{"formula": "hcp Pr", "sg": "P6_3/mmc", "xc": "r²SCAN", "shear modulus [GPa]": 13.0, "Young's modulus [GPa]": 32.7, "Poisson ratio": 0.26, "density [g/cm³]": 6.25, "hydrostatic bulk modulus [GPa]": 22.0, "universal anisotropy index": 0.14, "experimental value": "Pr (hex, P63/mmc): density 6.77 g/cm³; Pr (hexagonal, P63/mmc): bulk modulus 28.8 GPa; Pr (α, P63/mmc): shear modulus 13.5 GPa; Pr (α, dhcp, P63/mmc): Poisson's ratio 0.281; Pr (α-La type (dhcp), P63/mmc): Young's modulus 35.2 GPa"}